DFT results

* hydroxylated monoclinic-phase HfO2 (-111), OH site density 2.3 per nm² terminal plus 2.3 per nm² bridging, reaction O-H* + Ga(NMe2)3 → O-Ga(NMe2)2* + HNMe2 (first ligand exchange), 1.31 nm² cell: r²SCAN+rVV10 (remark: this method missed its lab check on barriers; the reference surface relaxed to a lower form; the surface rearranged as it relaxed) activation barrier from the adsorbed state 0.51 eV, ETS relative to separated reactants -2.70 eV, reverse barrier from the adsorbed products 1.04 eV, overall reaction barrier, maximum energy rise from any state to a subsequent state, including product desorption 0.83 eV
* MoOCl4(a) → MoCl4(a) + O(a) on the Mo(321) surface with a preadsorbed chlorine density of 7.2 atoms/nm², 1.11 nm² cell: harmonic transition-state theory on rev-vdW-DF2 (remark: this method missed its lab check on clean surfaces' barriers; the layer rearranges into a higher form than its reference, and a lower one may exist; any barrier to entering the layer is left out; further bonds break past the saddle) log10 γ (reaction probability per gas-phase collision with the surface, no blocking by the layer, 300 °C) 0.0